We ran r²SCAN on ZnMo2O5 (space group P3m1) (remark: the magnetic order is undecided) and found that its maximum local magnetic moment is 1.00 Bohr magnetons, its volume magnetization μ0M is 0.03 T and its ferromagnetic stabilization energy relative to the lowest competing magnetic order is 0.0 meV per magnetic atom. When the nickel scandium telluride Ni2Sc2Te5 (space group P-1) is calculated with r²SCAN+rVV10 (remark: the magnetic order is undecided), the maximum local magnetic moment is 0.29 Bohr magnetons, the volume magnetization μ0M is 0.00 T, the magnitude of the spin polarization at the Fermi level is 0.00 % and the ferromagnetic stabilization energy relative to the lowest competing magnetic order is -3 meV per magnetic atom. We ran GGA-PBEsol on intermetallic Fe4Co3Ni (space group Im-3m) and found that its maximum local magnetic moment is 2.68 Bohr magnetons, its volume magnetization μ0M is 2.21 T, its magnitude of the spin polarization at the Fermi level is 74 % and its ferromagnetic stabilization energy relative to the lowest competing magnetic order is 119 meV per magnetic atom. When the aluminum titanium sulfide Al2TiS4 (space group Pmmn) is calculated with r²SCAN+rVV10 (remark: the magnetic order is undecided), the maximum local magnetic moment is 0.71 Bohr magnetons, the volume magnetization μ0M is 0.00 T, the magnitude of the spin polarization at the Fermi level is 0.00 % and the ferromagnetic stabilization energy relative to the lowest competing magnetic order is -4 meV per magnetic atom.